Computed values

Compound & System & Functional & Remark & Smallest of the three pseudocubic lattice parameters [Å] & Intermediate axis length of the pseudocubic unit cell [Å] & max(apc, bpc, cpc) [Å] \\
\hline
tetragonal (P42/nmc) HfO2 doped with 6.25 at.% Si (cation basis) & film constrained in plane to the (001) net of the polar phase, biaxially strained by +2%, own lowest-energy orientation, alloy modeled by one Hf30Si2O64 SQS & r²SCAN & not checked against measurements; the tetragonal cell is distorted, and is tetragonal only on average & 5.019 & 5.097 & 5.404 \\